When an O atom (bonded to 1 In and 2 Ga; to 1 In, 2 Ga and 1 Zn without the defect; 3.32 Å from the defect) at an O vacancy holding one H (charge -1; as H on metal; the missing O was bonded to 1 In, 1 Ga and 2 Zn; nearest metals Ga at 1.9 Å, In at 2.2 Å, Zn at 2.2 Å, Zn at 2.7 Å and Zn at 3.6 Å) in amorphous InGaZnO4 (cooled at 270 K/ps) is calculated with r2SCAN meta-GGA (remark: such values missed their lab check; a learned potential made the glass; it may ionize in a larger cell; metals trap two of the electrons, and in HSE06 such forms are almost never as stable as charge +1), the ¹⁷O QCC (C_Q) is 3.57 MHz and the η<sub>Q</sub> is 0.23.